We ran PET-OMat-S (machine-learned potential) on Co3PdNi (R3m) and found that its ΔH$_f$ is 0.07 eV atom⁻¹.
We ran DFT-HSE06 on Sb on the P site in trigonal U$_2$PN$_2$ (P$\bar{3}$m1) (1-in-6 replacement) (remark: doubtful: the cells may be in different spin or electronic states, so their differences needn't come from the stated change) and found that its density of electronic states g(E) within roughly 0.4 eV on either side of the Fermi level is 0.177 states/eV per atom.
We ran vdW-DF-cx on C on the O site (site 3 of 4) in monoclinic lanthanum tantalate (P2$_1$/c) (C doping level: 3.12%) and found that its total spin moment per cell is 2 μB and its maximum atom-resolved spin moment is 0.670 μB.
We ran DFT-PBEsol on a neutral Ni vacancy (site 1 of 3) in TiNi7 (P-6m2) (24-atom cell, Ni-rich) and found that its formation energy E$_f$ is 1.97 eV.